DFT results

Task: estimate the r²SCAN result for Hf$_3$O (P6$_3$22, No. 182).
Answer: mean density of states in a window of roughly ±0.4 eV centred on E$_F$ 0.505 states/eV per atom

Task: estimate the r2SCAN+SOC result for O replacing P (site 3 of 5) in ordered Ta$_{0.125}$Nb$_{0.875}$P (Cmm2, No. 35) (12.5% O).
Answer: mean density of states in a window of roughly ±0.4 eV centred on E$_F$ 0.326 states/eV per atom

Q: What does DFT-LDA give for Re replacing Li in layered lithium niobite (1 in 8)?
A: The substitutional energy is 9.13 eV.

Q: What does HSE12 give for a neutral Mg vacancy (15-fold site) in CaMg6Cu6 (P6/mmm) (39-atom cell)?
A: The mean density of states in a window of roughly ±0.4 eV centred on E$_F$ is 0.346 states/eV per atom.

Task: estimate the r2SCAN+rVV10 result for the (11$\bar{2}$0) face of KZnP (P$\bar{6}$m2, No. 187) (10.1 Å film).
Answer: conduction band minimum below the vacuum level 2.42 eV

Task: estimate the HSE result for Co substituting for Zn in ilmenite-type ZnGeO3 (R-3) (12.5% Co).
Answer: cell parameter a 4.962 Å, lattice parameter c 13.90 Å, ⟨d$_{NN}$⟩ (dopant site, 3-fold coordination) 2.021 Å and relative change in volume per atom -0.038 %

Task: estimate the optB86b-vdW result for Cd replacing Ti in tetragonal strontium titanium trioxide (1 in 8) (remark: doubtful: it includes the strain energy of another functional's geometry).
Answer: substitutional energy 10.25 eV

Q: What does r2SCAN+SOC give for a neutral Au vacancy defect (4-fold site) in Ca$_2$Au$_3$InAl$_4$ (P$\bar{4}$m2, No. 115) (30-atom cell, from the pure elements) (remark: doubtful: it includes the strain energy of another functional's geometry)?
A: The energy of formation is 1.88 eV.

Q: What does vdW-DF give for W replacing Mo in HfZrMoN$_3$ (P6$_3$mc, No. 186) (1 in 8)?
A: The mean density of states in a window of roughly ±0.4 eV centred on E$_F$ is 0.460 states/eV per atom.

Q: What does MS0 give for the (0 0 1) face of Sc$_4$CSn$_2$ (I4/mmm, No. 139) (14.8 Å film)?
A: The valence band maximum below the vacuum level is 3.65 eV.

Q: What does r2SCAN+rVV10 give for a neutral Ir vacancy in BaIr (R-3m) (28-atom cell, Ba-rich) (remark: doubtful: it includes the strain energy of another functional's geometry)?
A: The energy of formation is 0.94 eV.

Task: estimate the GGA-PBEsol result for the (1 0 0) face of plutonium oxide chloride (PuOCl) (P4/nmm, No. 129) (3.9 Å film) (remark: doubtful).
Answer: work function φ 4.06 eV